r²SCAN+rVV10 predicts that wurtzite CdS has a volumetric mass density of 4.79 g/cm^3, an energy relative to competing phases of -395 meV atom⁻¹ and a cohesive energy Ec of 2.99 eV/atom. In experiments on it, the density is 4.82 g/cm³ (300 K) and the cohesive energy is 131.6 kcal/mol.
r2SCAN predicts that L12 FePd3 has a volumetric mass density of 10.83 g/cm^3, an energy relative to competing phases of 2 meV atom⁻¹, a cohesive energy Ec of 4.40 eV/atom and a D(EF) of 0.46 per eV per atom.
r2SCAN predicts that GdBi3Fe4O12 (space group Pm) has a volumetric mass density of 8.42 g/cm^3, an energy relative to competing phases of 24 meV atom⁻¹ and a cohesive energy Ec of 4.96 eV/atom.
r2SCAN gives Na6HgBi5 (space group Cmmm, #65) a volumetric mass density of 6.89 g/cm^3, an energy relative to competing phases of 18 meV atom⁻¹, a cohesive energy Ec of 1.89 eV/atom and a D(EF) of 0.36 per eV per atom.
r²SCAN+rVV10 gives alpha-Zn2V2O7 a volumetric mass density of 4.05 g/cm^3, an energy relative to competing phases of 1 meV atom⁻¹ and a cohesive energy Ec of 5.28 eV/atom.
r²SCAN+rVV10 gives SiTeS (space group P21/c, #14) a volumetric mass density of 3.57 g/cm^3, an energy relative to competing phases of 28 meV atom⁻¹ and a cohesive energy Ec of 3.86 eV/atom.
r2SCAN gives SrZnO2 (space group Pnma, #62) a volumetric mass density of 5.58 g/cm^3, an energy relative to competing phases of -13 meV atom⁻¹ and a cohesive energy Ec of 4.54 eV/atom.
r2SCAN predicts that Cu2PSe3 (space group Imm2, #44) has a volumetric mass density of 5.32 g/cm^3, an energy relative to competing phases of 46 meV atom⁻¹, a cohesive energy Ec of 3.28 eV/atom and a D(EF) of 0.26 per eV per atom.